Simulation summary

HSE predicts that BaSBr in P2₁/c, No. 14 has a computed band gap of 2.92 eV. r2SCAN+U predicts that CeAgP4O12 in P21/c has a volume of 13.4 Å³/atom. r²SCAN predicts that Al₄ZnBa₃ in Pmmn, No. 59 has a formation energy of -0.28 eV/atom. HSE predicts that KSn3As3 in Pnma has a computed least direct gap of 1.08 eV and a computed band gap with spin-orbit coupling of 0.83 eV. r²SCAN predicts that the (11-20) surface of SrZn2As2 in P-3m1 (remark: on (11−20), next to As, Sr and Zn) has a barrier to splitting gaseous H2 in r2SCAN of 0.676 eV, a barrier to splitting adsorbed H2 in r2SCAN of 0.78 eV, a transition-state energy for splitting H2 in r2SCAN of 0.68 eV and an energy of H2's fragments side by side in r2SCAN of 0.00 eV. r²SCAN predicts that a dilute Ag solute in V9Fe3Ga4 in Pm has a heat of solution of Ag of 0.98 eV, a heat of solution of Ag at saturation of 0.98 eV and a change of volume by one atom of Ag of 5.2 Å³. r2SCAN+rVV10 gives the (001) surface of Zr2Sb2H in P-4m2 a surface energy of 0.46 J/m2. HSE gives Ga₃ZnON₃ in Pmn2₁, No. 31 a computed least direct gap of 2.78 eV.